{"formula": "a-InGaZnO₄ (low density, 4.75 g/cc)", "case": "O atom (of a hydroxyl; neighbours Zn at 2.03 Å (which has 4 O), Zn at 2.09 Å (4 O), In at 2.15 Å (5 O); H at 0.980 Å; 0.98 Å from the defect) at interstitial H (charge +1; as a hydroxyl; nearest metals Zn at 2.4 Å, In at 2.5 Å, Zn at 2.8 Å, Zn at 2.9 Å and Ga at 3.2 Å)", "xc": "r²SCAN ΔSCF", "remark": "a learned potential made the glass; includes a lasting rearrangement of the glass; without the cell's charged background, about 0.2 eV higher per unit of positive charge", "O 1s core-level binding energy shift relative to the O average in the defect-free film [eV]": 1.36}
{"formula": "amorphous SiO₂ surface with Si-CH₃ species at an areal density of 4.1 nm⁻²", "case": "O atom (in a molecule with no bond to the surface; bonded to C and Hf) of intact adsorbed Hf(MeCp)2Me(OMe), coverage 0.69 per nm²", "xc": "r²SCAN ΔSCF on r²SCAN+rVV10 geometries", "remark": "not checked against measurements; one small patch, and a learned potential made the glass", "core-level O 1s binding-energy shift (relative to O bonded to C and Hf in gaseous Hf(MeCp)2Me(OMe)) [eV]": -0.79, "initial-state part of the O 1s shift (relative to O bonded to C and Hf in gaseous Hf(MeCp)2Me(OMe)) [eV]": -0.23, "final-state (screening) part of the O 1s shift (relative to O bonded to C and Hf in gaseous Hf(MeCp)2Me(OMe)) [eV]": -0.56}